{"compound": "LaCl3(10-10)", "system": "reaction La* + 3 Cl* + SMe2(g) → La vacancy + LaCl3(SMe2)(g) at a top La atom (originally bonded to 8 Cl), 1.96 nm² cell", "method": "rev-vdW-DF2//r2SCAN+rVV10", "remark": "not checked against measurements", "overall ΔE per removed atom [eV]": 3.46}